Computed values

Task: estimate the PBEsol result for the (10-10) surface plane of Pd6SiSb2 (P-62m) (12.1-Å-thick slab).
Answer: mean density of states in a window of roughly ±0.2 eV centred on EF 0.220 states/eV per atom